Simulation summary

[transition-state theory on rev-vdW-DF2//r2SCAN+rVV10] OH-terminated amorphous HfO₂ (6.7 OH nm⁻²), reaction [C2H2N3]* + HfCl4 → Cl* + [C2H2N3]HfCl3* at a full inhibitor layer of 1,2,4-triazole (bound by triazole + OH* → C2H2N3* + H2O; 4.2 per nm²), 10 Pa gas pressure, 1.19 nm² cell (remark: not checked against measurements; from a constrained structure, not a true saddle; one patch of a glass that a learned potential made; the product can fall back, so it assumes a further step that takes 1 s; with estimated vibrations): lg(r_net / s⁻¹) per site, competing pathways excluded, T = 150 °C = -0.5, lg(r_net / s⁻¹) per site, competing pathways excluded, T = 250 °C = -2.4, lg(r_net / s⁻¹) per site, competing pathways excluded, T = 350 °C = -4.1
[transition-state theory on rev-vdW-DF2//r2SCAN+rVV10] clean W(110), reaction MoO2Cl2 → MoOCl2* + O* at a full inhibitor layer of butanethiol (bound by BuSH → C4H9S* + ½ H2; 6.1 per nm²), 10 Pa gas pressure, 1.48 nm² cell (remark: not checked against measurements; from a constrained structure, not a true saddle; the adsorbed precursor is ionized, so this holds only at about one per cell; the inhibitors move aside, over an unknown barrier; the top may be a constrained point on the way into the layer; with estimated vibrations): lg(r_net / s⁻¹) per site, competing pathways excluded, T = 250 °C = -24.6, lg(r_net / s⁻¹) per site, competing pathways excluded, T = 400 °C = -19.2, lg(r_net / s⁻¹) per site, competing pathways excluded, T = 550 °C = -15.8
[transition-state theory on rev-vdW-DF2//r2SCAN+rVV10] bare TiN(100) surface, reaction [C6H5N]H* + ZnEt2 → [C6H5N]ZnEt* + C2H6 (ZnEt2 = diethylzinc) at a full inhibitor layer of aniline (bound by aniline → C6H6N* + ½ H2; 4.5 per nm²), less one molecule per cell,, 10 Pa gas pressure, 1.78 nm² cell (remark: not checked against measurements; its electronic state is in doubt; with estimated vibrations): lg(r_net / s⁻¹) per site, competing pathways excluded, T = 150 °C = -11.9, lg(r_net / s⁻¹) per site, competing pathways excluded, T = 250 °C = -9.5, lg(r_net / s⁻¹) per site, competing pathways excluded, T = 350 °C = -7.9
[transition-state theory on optB88-vdW//r2SCAN+rVV10] Si(100)-(2×1), with one H on each dimer atom, reaction Si-H* + MoO2Cl2 → Si-Cl* + MoHO2Cl, 1.18 nm² cell, gas at 10 Pa (remark: r2SCAN+rVV10 missed its lab check on sticking probabilities; a lower, reacted state exists): lg(r_net / s⁻¹) per site, competing pathways excluded, T = 150 °C = -6.7, lg(r_net / s⁻¹) per site, competing pathways excluded, T = 250 °C = -5.5, lg(r_net / s⁻¹) per site, competing pathways excluded, T = 350 °C = -4.7, lg(r_net / s⁻¹) per site, competing pathways excluded, T = 450 °C = -4.1
[transition-state theory on optB88-vdW//r2SCAN+rVV10] clean Cu(111), reaction [C4H9S]* + Ru(acac)2(CO)2 → acac* + [C4H9S]Ru(acac)(CO)2 (Ru(acac)2(CO)2 = bis(acetylacetonato)dicarbonylruthenium) at a full inhibitor layer of butanethiol (bound by BuSH → C4H9S* + ½ H2; 6.1 per nm²), 10 Pa gas pressure, 1.48 nm² cell (remark: not checked against measurements; a structure isn't fully relaxed; a surface atom is drawn up, over an unknown barrier; an inhibitor lifts off the surface, over an unknown barrier; from a constrained structure, not a true saddle; the final products' energy is unknown; with estimated vibrations): lg(r_net / s⁻¹) per site, competing pathways excluded, T = 150 °C = -40.5, lg(r_net / s⁻¹) per site, competing pathways excluded, T = 250 °C = -33.2, lg(r_net / s⁻¹) per site, competing pathways excluded, T = 350 °C = -28.1
[transition-state theory on optB88-vdW//r2SCAN+rVV10] bare Mo(110), reaction C2H3O* → CH3* + CO* at a full inhibitor layer of acetic acid (bound by AcOH → C2H3O* + O* + ½ H2; 3.9 per nm²), 1.54 nm² cell (remark: r2SCAN+rVV10 missed its lab check on layers' densities and losses; faster ways of decomposing weren't searched; the product can fall back, so it assumes a further step that takes 1 s; the products may lie far above their lowest places; with estimated vibrations): lg(r_net / s⁻¹) per site, competing pathways excluded, T = 150 °C = -11.1
[transition-state theory on rev-vdW-DF2//r2SCAN+rVV10] β-Si₃N₄(0001) surface terminated with 6.0 Si-H and 6.0 NH groups per nm², reaction Si-H* + MoCl5 → Si-Cl* + MoHCl4, 10 Pa gas pressure, 1.50 nm² cell (remark: this method missed its lab check on sticking probabilities; includes a rearrangement of the surface; the adsorbed molecule has a nearly broken bond; with estimated vibrations): lg(r_net / s⁻¹) per site, competing pathways excluded, T = 150 °C = -7.1, lg(r_net / s⁻¹) per site, competing pathways excluded, T = 250 °C = -6.0, lg(r_net / s⁻¹) per site, competing pathways excluded, T = 350 °C = -5.3, lg(r_net / s⁻¹) per site, competing pathways excluded, T = 450 °C = -4.8
[transition-state theory on r2SCAN+rVV10] clean Ru(0001), reaction MoO2(acac)2 → MoO(acac)2* + O* (MoO2(acac)2 = bis(acetylacetonato)dioxomolybdenum), 10 Pa gas pressure, 1.57 nm² cell (remark: this method missed its lab check on sticking probabilities; a bond of the adsorbed molecule is much longer than in the gas; an unconfirmed saddle; other bonds change too; the product can fall back, so it assumes a further step that takes 1 s; with estimated vibrations): lg(r_net / s⁻¹) per site, competing pathways excluded, T = 150 °C = 1.9, lg(r_net / s⁻¹) per site, competing pathways excluded, T = 250 °C = 1.5, lg(r_net / s⁻¹) per site, competing pathways excluded, T = 350 °C = 1.3, lg(r_net / s⁻¹) per site, competing pathways excluded, T = 450 °C = 1.2
[transition-state theory on rev-vdW-DF2//r2SCAN+rVV10] AlN(0001), with NH2 on three in four of the top Al atoms and NH3 on the rest, carrying the product of N-H* + MoCp2H2 → N-MoH2(C5H5)* + CpH, reaction MoH2(C5H5)* + H2 → MoH3* + CpH, 10 Pa gas pressure, 1.00 nm² cell (remark: not checked against measurements; a higher saddle may lie on the way; a spin crossing wasn't calculated; the polar slab has an unscreened field; the precursor's own reaction is doubtful; the product can fall back, so it assumes a further step that takes 1 s): lg(r_net / s⁻¹) per site, competing pathways excluded, T = 150 °C = -12.5, lg(r_net / s⁻¹) per site, competing pathways excluded, T = 250 °C = -11.7, lg(r_net / s⁻¹) per site, competing pathways excluded, T = 350 °C = -11.5, lg(r_net / s⁻¹) per site, competing pathways excluded, T = 450 °C = -9.4
[transition-state theory on HSE06-D3(BJ)//r2SCAN+rVV10] amorphous MoO3 with 4.1 OH per nm² (a model of molybdenum's native oxide), carrying the product of O-H* + Mo(NtBu)2(NMe2)2 → O-Mo(NtBu)2(NMe2)* + HNMe2, reaction Mo(NtBu)2(NMe2)* + H2 → MoH(NtBu)2* + HNMe2, 10 Pa gas pressure, 1.46 nm² cell (remark: not checked against measurements; from a constrained structure, not a true saddle; one patch of a glass that a learned potential made; with estimated vibrations): lg(r_net / s⁻¹) per site, competing pathways excluded, T = 150 °C = -7.3, lg(r_net / s⁻¹) per site, competing pathways excluded, T = 250 °C = -5.1, lg(r_net / s⁻¹) per site, competing pathways excluded, T = 350 °C = -3.7, lg(r_net / s⁻¹) per site, competing pathways excluded, T = 450 °C = -2.6
[transition-state theory on r2SCAN+rVV10] amorphous Al2O3 with 7.2 OH per nm², reaction O-H* + MoO2(acac)2 → O-MoO2(acac)* + Hacac (MoO2(acac)2 = bis(acetylacetonato)dioxomolybdenum) at a full inhibitor layer of (dimethylamino)trimethylsilane (bound by SiMe3(NMe2) + H* → SiC3H9* + C2H7N; 2.7 per nm²), 1.11 nm² cell, gas at 10 Pa (remark: not checked against measurements; from a constrained structure, not a true saddle; one patch of a glass that a learned potential made; the slab has a lower form; the true top may be higher; with estimated vibrations): lg(r_net / s⁻¹) per site, competing pathways excluded, T = 150 °C = -9.6, lg(r_net / s⁻¹) per site, competing pathways excluded, T = 250 °C = -8.6, lg(r_net / s⁻¹) per site, competing pathways excluded, T = 350 °C = -8.0
[transition-state theory on ωB97M-V//r2SCAN+rVV10] methylated amorphous SiO2 (a model of SiOCH), with 2.8 Si-CH3 and 1.4 OH per nm², carrying the product of O-H* + Ru(dmpd)2 → O-Ru(dmpd)* + Hdmpd, reaction Ru(dmpd)* + H2 → RuH(dmpd)* + H* (with that H on an atom that held the fragment), 1.45 nm² cell, gas at 10 Pa (remark: not checked against measurements; one patch of a glass that a learned potential made; the precursor's own reaction is doubtful; the product can fall back, so it assumes a further step that takes 1 s; the slab may have a lower form): lg(r_net / s⁻¹) per site, competing pathways excluded, T = 150 °C = -14.9, lg(r_net / s⁻¹) per site, competing pathways excluded, T = 250 °C = -14.0, lg(r_net / s⁻¹) per site, competing pathways excluded, T = 350 °C = -13.4, lg(r_net / s⁻¹) per site, competing pathways excluded, T = 450 °C = -13.0
[transition-state theory on optB88-vdW//r2SCAN+rVV10] wz-CoO(0001) with 5.7 bridging OH nm⁻², as a model of the native oxide on cobalt, reaction MoO2Cl2 → MoO2Cl* + Cl* at a full inhibitor layer of 3-hexyne (bound by hexyne + H* → C6H11*; 2.8 per nm²), 10 Pa gas pressure, 1.40 nm² cell (remark: not checked against measurements; from a constrained structure, not a true saddle; other bonds change too; the top may be a constrained point on the way into the layer; this method nearly closes the oxide's gap; with estimated vibrations): lg(r_net / s⁻¹) per site, competing pathways excluded, T = 250 °C = -8.6, lg(r_net / s⁻¹) per site, competing pathways excluded, T = 400 °C = -6.9, lg(r_net / s⁻¹) per site, competing pathways excluded, T = 550 °C = -6.6
[transition-state theory on HSE06-D3(BJ)//r2SCAN+rVV10] a-WO₃ with 4.1 OH/nm² (W native oxide model), reaction C4H10O3P* + H2 → BuPO3H2 + H* at a full inhibitor layer of butylphosphonic acid (bound by BuPO3H2 + OH* → PC4H10O3* + H2O; 1.4 per nm²), 10 Pa gas pressure, 1.46 nm² cell (remark: r2SCAN+rVV10 missed its lab check on layers' densities and losses; a lower path may exist; one patch of a glass that a learned potential made; other bonds change too): lg(r_net / s⁻¹) per site, competing pathways excluded, T = 150 °C = -23.4, lg(r_net / s⁻¹) per site, competing pathways excluded, T = 250 °C = -18.5, lg(r_net / s⁻¹) per site, competing pathways excluded, T = 350 °C = -15.2, lg(r_net / s⁻¹) per site, competing pathways excluded, T = 450 °C = -12.8
[transition-state theory on rev-vdW-DF2//r2SCAN+rVV10] hydroxylated monoclinic ZrO2(-111), with 4.5 bridging OH per nm², reaction O-[C3H9Si]* + HfCl4 → O-HfCl3* + [C3H9Si]Cl at a full inhibitor layer of (dimethylamino)trimethylsilane (bound by SiMe3(NMe2) + H* → SiC3H9* + C2H7N; 3.0 per nm²), 1.33 nm² cell, gas at 10 Pa (remark: not checked against measurements; from a constrained structure, not a true saddle; the top may be a constrained point on the way into the layer; with estimated vibrations): lg(r_net / s⁻¹) per site, competing pathways excluded, T = 150 °C = -11.2, lg(r_net / s⁻¹) per site, competing pathways excluded, T = 250 °C = -9.5, lg(r_net / s⁻¹) per site, competing pathways excluded, T = 350 °C = -8.2
[transition-state theory on rev-vdW-DF2//r2SCAN+rVV10] ZnO(0001) (wurtzite, hydroxylated, bridging OH 5.6/nm²), reaction Ru(EtCp)2 → Ru(EtCp)* + EtCp* (Ru(EtCp)2 = bis(ethylcyclopentadienyl)ruthenium) at a full inhibitor layer of (dimethylamino)trimethylsilane (bound by SiMe3(NMe2) + H* → SiC3H9* + C2H7N; 2.8 per nm²), 10 Pa gas pressure, 1.44 nm² cell (remark: not checked against measurements; from a constrained structure, not a true saddle; other bonds change too; the final products' energy is unknown; the polar slab has an unscreened field; with estimated vibrations): lg(r_net / s⁻¹) per site, competing pathways excluded, T = 150 °C = -66.8, lg(r_net / s⁻¹) per site, competing pathways excluded, T = 250 °C = -54.2, lg(r_net / s⁻¹) per site, competing pathways excluded, T = 350 °C = -45.6